Calculated properties

gaseous GeH2(NHtBu) (name: (tert-butylamido)dihydridogermanium) was studied in ωB97M-V//ωB97X-D3(BJ) (remark: not checked against measurements), where its adiabatic EA equals 1.52 eV.
Within r²SCAN+rVV10, Mo(CO)6 adsorbed on a full inhibitor layer of methanethiol (bound by MeSH + OH* → CH3S* + H2O; 4.5 per nm²) on a-Al2O3 with a surface OH coverage of 7.2 per nm² (1.11 nm² cell) (remark: one patch of a glass that a learned potential made; the slab has a lower form) is found to have a closest approach of the molecule's O to any surface H atom of 2.31 Å, a precursor Mo height above the top non-hydrogen atom of the undisturbed layer of 1.3 Å and a net molecular charge in the adsorbed state (Bader partitioning) of -0.05 e.
Within HSE06 (relaxed in HSE06), O-site N in amorphous Ga-Zn mixed oxide ([Ga]:[Zn] = 2:1) (at an O site originally bonded to Ga at 1.84 Å, Ga at 1.88 Å, Zn at 1.96 Å) (remark: a learned potential made the glass; not checked against measurements, and a related check on crystals missed; one site in one model) is found to have an effective two-electron correlation energy (U_eff) of -0.21 eV.
Ta(NtBu)(NEt2)3 adsorbed on bare Si(100), with buckled dimers (p(2×2)) (coverage 0.42 per nm², reacted: split into TaC12H29N3 (on Si) and C4H10N (on Si), 1 Ta-N bond opened) was studied in RPBE-D3//r²SCAN+rVV10 (remark: the same calculation in r2SCAN+rVV10 missed its lab check; other products may be lower), where its ΔE_ads, reactive, from the gas phase (exothermic < 0) equals -3.11 eV.
Within r²SCAN+rVV10, the reaction N-H* + MoF6 → N-MoF5* + HF at a full inhibitor layer of acetic acid (bound by AcOH + NH2* → C2H3O2* + NH3; 4.3 per nm²) on non-crystalline Si3N4 with 4.3 surface NH2 and 4.3 surface NH per square nanometer (1.16 nm² cell) (remark: one patch of a glass that a learned potential made; the slab has a lower form) is found to have a TS bond length of the reacting H–F pair of 1.10 Å, a TS bond length of the reacting Mo–N pair of 2.02 Å, a TS bond length of the reacting N–H pair of 1.33 Å and a TS bond length of the reacting Mo–F pair of 2.28 Å.
Within PBEsol + Landauer transport, Cl at the Σ7 (321)[-111] symmetric tilt grain boundary in fcc Rh (substituting for Rh, 1.23 solute atoms per nm²) (remark: the same calculation in r2SCAN missed its lab check on pure metals' clean boundaries; may not be converged) is found to have an excess specific resistance relative to the clean boundary of 0.017 fΩ m², a resistance-area product of 0.524 fΩ m², an average probability of electron reflection of 54.6 % and a G/A (Landauer) of 1.043 ×10¹⁵ S/m².
Within HSE06 ΔSCF on r²SCAN+rVV10 geometries, a C atom (in a molecule with no bond to the surface; bonded to 2 H, C and I) of intact adsorbed EtI on amorphous SiO2 surface at a coverage of 4.1 OH per nm² (coverage 0.69 per nm²) (remark: not checked against measurements; one small patch, and a learned potential made the glass; the surface is metastable, as it has a lower form) is found to have a core-level C 1s binding-energy shift (relative to C bonded to 2 H, C and I in gaseous EtI) of -0.59 eV.
the AcBbA BcCaB structure of bilayer α-In2Se3 with octahedral sides out and tetrahedral sides in (under a vertical pressure of 2 GPa, sites lettered from the bottom, anions in capitals) was studied in optB86b-vdW (remark: not checked against measurements; a layer's own planes slip at some shifts, so it may keep its form only by symmetry; sensitive to the choice of valence shells), where its vertical separation between the closest atomic planes of neighboring layers equals 2.731 Å.
An O atom (bonded to 1 In, 2 Ga and 1 Zn; 3.43 Å from the defect) at interstitial H (charge +1; as a hydroxyl; nearest metals Ga at 2.3 Å, In at 2.5 Å, Ga at 2.5 Å, Zn at 2.6 Å and Ga at 2.7 Å) in non-crystalline InGaZnO4 formed by cooling at 270 kelvin per picosecond was studied in LAK on r²SCAN geometries (remark: such values missed their lab check; a learned potential made the glass), where its ¹⁷O quadrupolar coupling constant C_Q equals 2.56 MHz.
Within rev-vdW-DF2, the CHCHCHCC adsorbate on the Ni/Si-terminated NiSi(111) slab with a pre-existing Si adlayer of 13.0 atoms nm⁻² (1.16 nm² cell) is found to have a net QTAIM charge on the adsorbate of -2.99 e, a change in surface work function after adsorption of -0.14 eV and a highest-frequency harmonic mode of the adsorbate of 3065 1/cm.
Within r²SCAN+rVV10, the reaction In* + HfCl4(g) → [1 Hf in In's place, with 1 Cl adsorbed]* + InCl3(g) at a top In atom (originally bonded to 5 O) on pristine bixbyite In2O3(111) surface (1.78 nm² cell) (remark: not checked against measurements) is found to have a calculated reaction energy of the conversion reaction of -2.11 eV.
Within HSE06 on r²SCAN geometries, a Ga atom (bonded to 4 O; 3.99 Å from the defect) at an O vacancy (charge 0; the missing O was bonded to 2 Ga and 1 Zn; nearest metals Zn at 1.6 Å, Ga at 1.6 Å, Ga at 2.7 Å, Zn at 3.7 Å and Ga at 3.7 Å) in amorphous Ga-Zn-O with Ga:Zn = 1:1 (remark: such values missed their lab check; a learned potential made the glass) is found to have a ⁷¹Ga QCC (C_Q) of 22.2 MHz.
inward hopping of C at the Si termination of C54-TiSi2(111) (axes a < b < c, 1.5 C atoms/nm², from its most stable site up to 2.15 Å deep to that 2.15 to 4.3 Å deep) was studied in BEEF-vdW + harmonic transition-state theory on rescaled rev-vdW-DF2 geometries and vibrations (remark: not checked against measurements; the clean surface is partly reconstructed; a host atom moved far off its site), where its log₁₀(k/s⁻¹) at 200 °C equals 1.7, its log₁₀(k/s⁻¹) at 300 °C equals 3.7 and its log₁₀(k/s⁻¹) at 400 °C equals 5.1.
charge-compensated wurtzite Ga0.75Sc0.25N with 4.17% of the cation sites and 4.17% of the N sites vacant (stress-free, one quasi-random Ga34Sc12N46 cell, single domain) was studied in r²SCAN+rVV10, where its electronic (clamped-ion) part of the piezoelectric coefficient e33 equals -0.81 C/m², its ion-relaxation contribution to e33 equals 1.62 C/m² and its clamped-ion elastic constant C33 equals 366 GPa.
rs-AlN with 25 cation% Zn and 25 cation% Ti (stress-free, one quasi-random Al24Zn12Ti12N48 cell) was studied in r²SCAN+rVV10 (remark: this method missed its lab check), where its total energy difference with respect to the wurtzite phase equals 211.5 meV per formula unit.
Within rev-vdW-DF2, divanadium phosphide in Pnma, orthorhombic (remark: not checked against measurements) is found to have an enthalpy of formation (from solid V and black phosphorus) of -0.80 eV atom⁻¹.
the reactant complex of the gas-phase ligand exchange Pt(MeCp)(CH3)3 + AlI3 → Pt(MeCp)(CH3)2I + Al(CH3)I2 (singlet) was studied in ωB97X-D3(BJ), where its d(Al–C) for the bond formed by the reaction equals 4.46 Å and its bond order (Mayer) of the Al–C bond formed on going from reactants to products equals 0.00.
Within DFT-HSE06, the Σ9 (114)[1-10] symmetric tilt grain boundary in diamond-cubic Ge (remark: not checked against measurements; a lower structure may exist; may depend on the cell's size; the boundary is a wide layer) is found to have a W_sep (work of separation) of 1.99 J/m2.
the reaction CO2* → CO* + O* on Ir(111) precovered with 5.8 O per nm² (1.03 nm² cell) was studied in optB88-vdW//rev-vdW-DF2 (remark: not checked against measurements), where its reaction energy for separately adsorbed reactants and products equals -0.18 eV.
Within HSE06 on r²SCAN geometries, a Ga atom (neighbours O at 1.83, 1.91 and 1.91 Å; nearest metal Ga at 3.04 Å; 1.8 Å from the defect) with the most spin in its sphere at an O vacancy (charge +1; the missing O was bonded to 3 Ga; nearest metals Ga at 1.8 Å, Ga at 1.8 Å, Ga at 2.1 Å, Ga at 3.6 Å and Ga at 3.7 Å) in amorphous In-Ga-O with In:Ga = 1:5 (remark: a learned potential made the glass; this form is never the stable one in HSE06) is found to have an atomic s spin population ρ_s in the PAW sphere of 0.132 electrons, a p spin population ρ_p inside the atom's PAW sphere of 0.105 electrons and a d-projected spin population within the atomic PAW sphere of 0.012 electrons.
Within harmonic transition-state theory on RPBE//rev-vdW-DF2, the decomposition of chemisorbed or physisorbed CHOH to surface-bound HCO and H on Al/Rh-terminated RhAl(110) is found to have a log10 of the forward rate coefficient in s⁻¹ at 200 °C of 10.4, a log10 of the forward rate coefficient in s⁻¹ at 300 °C of 10.8, a log10 of the forward rate coefficient in s⁻¹ at 400 °C of 11.1 and a log10 of the reverse rate constant in s⁻¹ at 300 °C, per site at unit coverages of 4.6.
gaseous InMe3(NMe3)⁻ (doublet, in loosely held pieces, anion of: trimethyl(trimethylamine)indium) was studied in ωB97X-D3(BJ) (remark: the ion is at best metastable), where its zero-point energy E_ZP equals 6.133 eV.
Within HSE06 on r²SCAN+rVV10 geometries, B-substituted, oxygen-deficient TiO2 (α-PbO2 type, 2 Ti replaced and 1 O removed per 12 f.u.) (lowest arrangement found, stress-free) (remark: the same calculation in r2SCAN+rVV10 missed its lab check; the rutile cell is partly reconstructed; the rutile cell can't hold a distortion that may lower it; these methods wrongly put other TiO2 phases below rutile; the α-PbO2-type cell's phonons weren't tested) is found to have an energy with the rutile phase taken as zero of 13.0 meV per formula unit.
ZnO (wurtzite, P6_3mc) ((0001) film at 0% biaxial strain, uniform polarization reversal through the layered hexagonal structure) was studied in DFT-r2SCAN (remark: not checked against measurements), where its polarization switching barrier equals 249.1 meV per formula unit.